With r²SCAN, we obtain for Nb3Pt4 (I4/mmm, tetragonal) a near-Fermi-level density of states (DOS, window half-width ≈ 0.2 eV) of 0.579 states/eV per atom.
Calculations on PoSn (F-43m, cubic) with LDA (VWN) yield a near-Fermi-level density of states (DOS, window half-width ≈ 0.2 eV) of 0.326 states/eV per atom and an average band velocity magnitude at E_F of 4.131 10⁵ m/s.
With DFT-LDA, we obtain for CoPt (P4/nmm) a near-Fermi-level density of states (DOS, window half-width ≈ 0.2 eV) of 1.071 states/eV per atom, an average band velocity magnitude at E_F of 3.615 10⁵ m/s, a spin polarization around the Fermi energy of -35.09 %, a shear modulus (VRH average) of 119.5 GPa, a Young's modulus (Voigt–Reuss–Hill average) of 313.3 GPa and an elastic constant C11 of 499.4 GPa. In the lab, CoPt (phase not stated) shows a Young's modulus of 196.13 GPa (tempered after quenching, partly ordered).
With DFT-LDA, we obtain for CaCoNiSn2 (I-4m2, tetragonal) a near-Fermi-level density of states (DOS, window half-width ≈ 0.2 eV) of 0.777 states/eV per atom, a spin polarization around the Fermi energy of -7.55 %, a shear modulus (VRH average) of 18.71 GPa, a Young's modulus (Voigt–Reuss–Hill average) of 52.41 GPa, an elastic constant C11 of 115.7 GPa and an elastic constant C12 of 55.52 GPa.
Calculations on CuTa3 (Cmmm, orthorhombic) (at 8 GPa) with PBEsol+SOC yield a near-Fermi-level density of states (DOS, window half-width ≈ 0.2 eV) of 0.803 states/eV per atom and an average band velocity magnitude at E_F of 4.236 10⁵ m/s.
With r2SCAN+D3(BJ), we obtain for NbSnV2 (Ama2, orthorhombic) a near-Fermi-level density of states (DOS, window half-width ≈ 0.2 eV) of 1.150 states/eV per atom.
With r²SCAN, we obtain for NiCu2 (Cmcm) a near-Fermi-level density of states (DOS, window half-width ≈ 0.2 eV) of 0.463 states/eV per atom, a shear modulus (VRH average) of 66.41 GPa, a Young's modulus (Voigt–Reuss–Hill average) of 177.8 GPa, a ν (Hill average) of 0.339, a polycrystalline P-wave velocity of 5.410 km s⁻¹ and an aggregate shear-wave velocity V_S of 2.672 km s⁻¹.
Calculations on Mg2Pt2ZnIn (P-4m2) (at 4 GPa) with r2SCAN+D3(BJ)-ATM yield a near-Fermi-level density of states (DOS, window half-width ≈ 0.2 eV) of 0.387 states/eV per atom.
Calculations on Rh5AgP (P4/mmm) (on the lattice of Pd5AgP) with GGA-PBEsol yield a near-Fermi-level density of states (DOS, window half-width ≈ 0.2 eV) of 1.188 states/eV per atom.
With r2SCAN+rVV10, we obtain for FeSi (P21/c) (+1.6% uniaxial strain along [100]) a near-Fermi-level density of states (DOS, window half-width ≈ 0.2 eV) of 0.520 states/eV per atom, a spin polarization around the Fermi energy of -82.40 % and a highest spin magnetic moment among all atomic sites of 1.122 μ_B.
Calculations on Sc2Sn4Y (Immm, orthorhombic) with OFR2 yield a near-Fermi-level density of states (DOS, window half-width ≈ 0.2 eV) of 0.495 states/eV per atom.
With GGA-PBEsol, we obtain for SiW2 (P-31m, trigonal) (-2% biaxial strain in the (0001) plane) a near-Fermi-level density of states (DOS, window half-width ≈ 0.2 eV) of 0.454 states/eV per atom, an E(ε) − E(0) of 4.139 meV atom⁻¹ and a mean biaxial stress (tension positive) of -1.549 GPa.
With SOGGA, we obtain for Na2IrF6 (P-31m) (at 7.5 GPa) a near-Fermi-level density of states (DOS, window half-width ≈ 0.2 eV) of 0.804 states/eV per atom, a spin polarization around the Fermi energy of -97.72 % and a highest spin magnetic moment among all atomic sites of 0.689 μ_B.
Calculations on CV2 (I4/mcm, tetragonal) (on the lattice of V2B) with rev-vdW-DF2 yield a near-Fermi-level density of states (DOS, window half-width ≈ 0.2 eV) of 0.568 states/eV per atom.
With r²SCAN, we obtain for AuNb5 (C2/m, monoclinic) a near-Fermi-level density of states (DOS, window half-width ≈ 0.2 eV) of 0.897 states/eV per atom.
With GGA-PBEsol, we obtain for epsilon-Cu3Sn (Pmmn, orthorhombic) (+1.2% shear strain between [100] and [010]) a near-Fermi-level density of states (DOS, window half-width ≈ 0.2 eV) of 0.268 states/eV per atom, an E(ε) − E(0) of 0.425 meV atom⁻¹ and a stress in shear of 0.788 GPa.